At the DFT-PBEsol level, a (0001) surface slab of intermetallic Pt₂Cu (around 13 Å in thickness) shows a lattice constant a of 2.710 Å, a mean distance to the nearest neighbour of 2.619 Å and a height between the outermost atoms of 10.78 Å.

According to DFT-PBEsol, intermetallic YAuAgIn (Imm2) has a density of states within about 0.4 eV of the Fermi level of 0.369 states/eV per atom, a shear modulus (Hill average) of 26.80 GPa, a Young's modulus (Hill average) of 73.75 GPa, a Poisson's ratio (Hill average) of 0.376, a longitudinal speed of sound in a polycrystal of 3.603 km/s and a transverse speed of sound in a polycrystal of 1.606 km/s.

According to DFT-PBEsol, ordered Hf₂.₇₅Ti₀.₂₅N₄ (Pm) has an energy of formation of -1.7 eV/atom.

According to WC, Ge substituting for Al (site 2 of 2) in defect chalcopyrite CdAl2S4 (I-4) (1 in 10) has a net spin moment of the cell of 0.930 μB and a largest spin moment on one atom of 0.134 μB.

According to DFT-PBEsol, a chromium dopant on a zirconium site (8-fold site) in Mn5Si3-type Zr₅Si₃ (P6₃/mcm) (with 5% chromium) has a density of states within about 0.4 eV of the Fermi level of 0.566 states/eV per atom.

At the DFT-r2SCAN level, the (110) surface of HfPdCu (I4mm) (9.5 Å film) shows a surface energy of 1.7 J/m2.

According to DFT-PBEsol, the (010) facet of tantalum vanadium tungsten silicide TaVWSi₆ (Fmm2) (7.9 Å slab) has a density of states within about 0.2 eV of the Fermi level of 0.630 states/eV per atom.

According to rev-vdW-DF2, Sn₃S₂Se₄ (C2/m) has an energy of formation of -0.4 eV/atom.

According to DFT-PBEsol, a manganese dopant on a vanadium site in SrVO₂H (P4/mmm) (1/8 substitution) (remark: doubtful) has a substitution energy of 0.7 eV.

At the r²SCAN+D3(BJ) level, the (010) facet of intermetallic Y₂PtGa₂ (C2/m) (6.4 Å slab) shows a calculated band gap of 0.0 eV.

At the DFT-r2SCAN level, a neutral aluminum-site vacancy in intermetallic Ag₄Zn₂Al (Cmmm) (supercell of 28 atoms) shows a density of states within about 0.4 eV of the Fermi level of 0.286 states/eV per atom.

At the DFT-HSE06 level, the (100) facet of intermetallic La₃Pt₃Ni (Imm2) (8.1 Å slab) shows a density of states within about 0.2 eV of the Fermi level of 0.431 states/eV per atom.

At the DFT-r2SCAN level, neutral interstitial hydrogen in yttrium gallium silicide Y₂GaSi₂ (P4/mbm) (30-atom simulation cell, with respect to the elemental phases) shows a defect formation energy of 0.3 eV.

According to r²SCAN+D3(BJ)-ATM, the (112̄0) facet of magnesium vanadium gallium carbide MgV₄GaC₂ (P6̄m2) (7.3 Å slab) has a surface energy of 2.9 J/m2.

According to GAM, the (112̄0) facet of intermetallic Ni₂AgAl₃ (P3m1) (8.3 Å slab) (remark: doubtful: it includes the strain energy of another functional's geometry) has a surface energy of 1.9 J/m2.

According to DFT-HSE06, neutral strontium on the barium site in intermetallic Ba₂SrAg₆ (P3̄1m) (27-atom simulation cell, with respect to the elemental phases) (remark: doubtful: it includes the strain energy of another functional's geometry) has a defect formation energy of 0.0 eV.